Calculated properties

r2SCAN+rVV10 run on bare W(110), reaction [C2H6N]* + HfI4 → I* + [C2H6N]HfI3 at a full inhibitor layer of bis(dimethylamino)dimethylsilane (bound by SiMe2(NMe2)2 → SiC4H12N* + C2H6N*; 1.3 per nm²), 1.48 nm² cell (remark: not checked against measurements) finished: reaction energy (from the separated reactants to the adsorbed products) = -1.50 eV, reaction energy (from the separated reactants to the separated products) = -0.72 eV
r²SCAN run on O-site N dopant in amorphous InGaZnO (In/Ga/Zn = 1/3/2), O site originally coordinated by Ga (1.84 Å), Zn (1.89 Å) and In (2.16 Å), EF at the CBM, referenced to ½N2 and ½O2 (remark: a learned potential made the glass; not checked against measurements, and a related check on crystals missed; a single hole may be bound too weakly; one site in one model; may include the glass's own relaxation) finished: formation energy (charge 0) = 4.38 eV
optB88-vdW//rev-vdW-DF2 run on adsorbed cyclo-CH2CH2CHCHCH on the (10-15) surface of ruthenium (remark: the same calculation in rev-vdW-DF2 missed its lab check) finished: formation energy (against CH4(g) and H2(g)) = 3.03 eV
ωB97M-V//ωB97X-D3(BJ) run on electron-induced loss of a singly charged bromine cation from gas-phase WClBr2 leaving neutral WClBr and 2 free electrons (remark: not checked against measurements; a ground state's spin is unsure) finished: thermochemical threshold energy at 0 K = 15.44 eV
LAK on r2SCAN geometries run on amorphous InGaZnO4 generated with a cooling rate of 3 K/ps, Zn atom (bonded to 5 O; 2.27 Å from the defect) at interstitial H (charge +1; as a hydroxyl; nearest metals Zn at 2.3 Å, In at 2.7 Å, In at 2.7 Å, In at 2.8 Å and Zn at 3.0 Å) (remark: such values missed their lab check; a learned potential made the glass) finished: quadrupole coupling C_Q of ⁶⁷Zn = -19.8 MHz
transition-state theory on HSE06-D3(BJ)//r2SCAN+rVV10 run on amorphous Si3N4, surface groups: 4.3 NH2/nm² + 4.3 NH/nm², reaction N-H* + Ru(tmm)(CO)3 → N-Ru(CO)3(tmm·H)* (Ru(tmm)(CO)3 = tricarbonyl(trimethylenemethane)ruthenium) at a full inhibitor layer of hexafluoroacetylacetone (enol) (bound by Hhfac + NH2* → C5HO2F6* + NH3; 1.7 per nm²), less one molecule per cell,, supercell area 1.16 nm², p_gas = 10 Pa (remark: not checked against measurements; its edge-sharing tetrahedra may be unusually reactive; one patch of a glass that a learned potential made; the product can fall back, so it assumes a further step that takes 1 s; the slab has a lower form; with estimated vibrations) finished: log10 of the net rate per site in s⁻¹, ignoring competing reactions (150 °C) = -8.3, log10 of the net rate per site in s⁻¹, ignoring competing reactions (250 °C) = -9.3, log10 of the net rate per site in s⁻¹, ignoring competing reactions (350 °C) = -10.0
DD-PBE0 on HSE06 geometries run on beta-Ga2O3 (C2/m, monoclinic), substitutional P impurity at the O site, charge 0, spin 1/2, on the O site with 3 Ga at a mean 1.91 Å, about Cs symmetry, nucleus: O with 4 Ga at 1.85 to 2.18 Å, 2.89 Å from the atom with the most spin (remark: this charge is never the stable one) finished: isotropic ¹⁷O hyperfine coupling a = -15.5 MHz, axial ¹⁷O hyperfine coupling b (A∥ = a + 2b) = -3.70 MHz, quadrupole coupling eQVzz/h of ¹⁷O = -2.38 MHz, net spin on the atom (in its Voronoi cell) = 0.021 electrons
HSE06 on r2SCAN geometries run on cubic SiC (3C, F-43m) doped with 7.6×10²⁰ cm⁻³ Sn (1.56% of the C sites), without spin-orbit coupling, periodic arrangement of neutral dopant atoms, undoped bulk r2SCAN cell dimensions (remark: not checked against measurements) finished: theoretical mean energy of the second-lowest Sn p level in the gap (above the valence band edge) = 1.10 eV, theoretical bottom of the second-lowest Sn p level in the gap (above the valence band edge) = 1.00 eV, theoretical top of the second-lowest Sn p level in the gap (above the valence band edge) = 1.22 eV, filling of the second-lowest Sn p level in the gap = 100 %, share on Sn of the second-lowest Sn p level in the gap = 32 %